According to DFT-PBEsol, the (11-20) surface of SrMg2Bi2 (P-3m1) (9.6 Å film) has a CBM depth below vacuum of 3.40 eV.

At the DFT-PBEsol level, the (11$\bar{2}$0) Cd$_{2}$AsCl surface (R3m) (t$_{film}$ = 4.4 Å) shows a CBM depth below vacuum of 3.74 eV.

At the DFT-r2SCAN level, neutral V$_\text{Ge}$ in Si$_{4}$C$_{3}$Ge (Pmm2) (32-site supercell) shows a mean outward relaxation of the nearest neighbours around the defect of -0.219 Å and a largest displacement of a host atom of 0.376 Å.

At the DFT-PBEsol level, neutral V$_\text{Si}$ (site 1 of 6) in Sn$_{2}$Si$_{6}$C$_{7}$Ge (P3m1) (48-site supercell) shows a mean outward relaxation of the nearest neighbours around the defect of 0.293 Å and a largest displacement of a host atom of 0.344 Å.